We ran HSE06 on a substitutional Ga impurity at the Zn site in monoclinic Zr3Pd3Zn2Al in Cm (substitution level 1/12) and found that its DOS within ~0.4 eV of EF is 0.498 states/eV per atom.
When tetragonal WRu3CoSi5 in P4mm is calculated with SG4, the DOS within ~0.2 eV of EF is 0.477 states/eV per atom.
We ran r²SCAN on a substitutional Rh impurity at the Si site in tetragonal Ta2Si (ditantalum silicide) in I4/mcm (substitution level 1/8) and found that its energy of substitution is 0.70 eV.
When monoclinic Lu2CCl2 in C2/m is calculated with rev-vdW-DF2, the mean atomic volume is 20.1 Å³ per atom.
When trigonal Ta2Sn3Se10 in P-3m1 is calculated with r2SCAN+D3(BJ), the unit-cell parameter a is 3.696 Å and the unit-cell parameter c is 31.12 Å.
We ran PBEsol on monoclinic W2SiN in P2 and found that its mean atomic volume is 12.7 Å³ per atom.
We ran rSCAN on orthorhombic Mg4BiSbP2O12 in Amm2 (remark: doubtful: it includes the strain energy of another functional's geometry) and found that its E_f is -2.58 eV/atom.
When the (100) facet of tetragonal RhCo2Ni in I4/mmm (thickness t = 5.4 Å) is calculated with PBEsol+DMFT, the largest paramagnetic-state d-shell local moment at long times is 1.584 μ_B, the maximum short-time (τ = 0) d-shell moment is 1.891 μ_B and the quasiparticle mass renormalisation is 4.019.
When hexagonal W2Mo5C7 in P-6m2 is calculated with mBEEF, the DOS within ~0.4 eV of EF is 0.206 states/eV per atom.
When the (110) facet of tetragonal Y3PdCu2 in P4/mmm (thickness t = 7.3 Å) is calculated with rVV10, the work function φ is 3.50 eV.
When triclinic InGa6P7 in P1 is calculated with r²SCAN, the unit-cell parameter a is 5.516 Å, the b is 6.750 Å and the unit-cell parameter c is 8.721 Å.
When the (110) facet of tetragonal ScSbSe in P4/nmm (thickness t = 8.0 Å) is calculated with HISS, the DOS within ~0.2 eV of EF is 0.312 states/eV per atom.
We ran HSE06 on orthorhombic Cu3SbSe4 in Pmm2 and found that its DOS within ~0.4 eV of EF is 0.344 states/eV per atom.
When orthorhombic SrMgAu in Pnma is calculated with HSE06 (remark: doubtful: it includes the strain energy of another functional's geometry), the E_f is -0.58 eV/atom.
We ran r2SCAN-L on rhombohedral Mg2Ni3B in R-3m and found that its DOS within ~0.4 eV of EF is 0.471 states/eV per atom.
When I substituting for Cl in AgBi2Se3Cl in P21/m (1 in 4) is calculated with optB86b-vdW (remark: doubtful: it includes the strain energy of another functional's geometry), the energy of substitution is 0.79 eV.